Calculations on Bi2TaAsO8 (P2/c, monoclinic) with SevenNet-l3i5+D3(BJ) (machine-learned potential) yield a lowest optical phonon at the zone centre (negative if imaginary) of 43.25 cm⁻¹.

With DFT-HSE06, we obtain for Hf2CAs (P63/mmc, hexagonal) a lowest optical phonon at the zone centre (negative if imaginary) of 81.77 cm⁻¹.

With PET-OMAD-S (machine-learned potential), we obtain for La2HfScGa4 (P4/mmm, tetragonal) a lowest optical phonon at the zone centre (negative if imaginary) of 25.87 cm⁻¹.

Calculations on Mn2Fe3Pt2Ni (Pmm2, orthorhombic) with SevenNet-0 (machine-learned potential) (remark: not the ground state; doubtful: it relaxed to a cell whose proportions differ from the given one's by over 8%) yield a lowest optical phonon at the zone centre (negative if imaginary) of -48.45 cm⁻¹.

With DFT-PBEsol, we obtain for CaZrN2 (R-3m, rhombohedral) (at the lattice parameters of SrZrN2) a lowest optical phonon at the zone centre (negative if imaginary) of 55.82 cm⁻¹.

Calculations on Sr2Pd4As3Pb (P-4m2, tetragonal) with PET-MAD-S 1.6 (machine-learned potential) yield a lowest optical phonon at the zone centre (negative if imaginary) of 42.82 cm⁻¹.

With MACE-MPA-0 (machine-learned potential), we obtain for Zr2NiSi3 (Fmmm) a lowest optical phonon at the zone centre (negative if imaginary) of 63.82 cm⁻¹.

Calculations on Sc2InB2N5 (P-1, triclinic) with SevenNet-l3i5+D3(BJ) (machine-learned potential) yield a lowest optical phonon at the zone centre (negative if imaginary) of 87.28 cm⁻¹.

Calculations on Ca2Al2S5 (P-3m1, trigonal) with PET-MAD-S 1.6+D3(BJ) (machine-learned potential) yield a lowest optical phonon at the zone centre (negative if imaginary) of 58.72 cm⁻¹.

Calculations on Si4H8N2S2 (C2/c, monoclinic) with rVV10 yield a lowest optical phonon at the zone centre (negative if imaginary) of 29.47 cm⁻¹.

With SevenNet-0 (machine-learned potential), we obtain for SiGe3N4O2 (P1, triclinic) a lowest optical phonon at the zone centre (negative if imaginary) of 135.8 cm⁻¹.

With MACE-MPA-0 (machine-learned potential), we obtain for Sr2CdZnO2Se2 (P3m1, trigonal) a lowest optical phonon at the zone centre (negative if imaginary) of 37.79 cm⁻¹.

Calculations on MgSn3 (Pm-3m) with DFT-PBEsol yield a lowest optical phonon at the zone centre (negative if imaginary) of 41.80 cm⁻¹.

With SevenNet-l3i5 (machine-learned potential), we obtain for MnCu14Ge (P4/mmm) a lowest optical phonon at the zone centre (negative if imaginary) of 82.47 cm⁻¹.

Calculations on CuAgPtNiAl4 (Pmmm, orthorhombic) with PET-OMat-S (machine-learned potential) yield a lowest optical phonon at the zone centre (negative if imaginary) of 43.95 cm⁻¹.

Calculations on Hf3Ru4Al (R-3m) with DFT-PBEsol yield a lowest optical phonon at the zone centre (negative if imaginary) of 108.5 cm⁻¹.